{"formula": "hydroxylated monoclinic HfO2(001), with 7.6 bridging OH per nm²", "case": "reaction O-H* + O-GaMe2* → (O)2GaMe* + CH4 (later ligand exchange; following O-H* + GaMe3 → O-GaMe2* + CH4; the grafted Ga is bonded to two O of the surface), 1.06 nm² cell", "xc": "HSE06-D3(BJ)//r2SCAN+rVV10", "remark": "r2SCAN+rVV10 missed its lab check on barriers; may be largely strain", "E_a [eV]": 1.65, "reverse barrier from the adsorbed products [eV]": 1.54}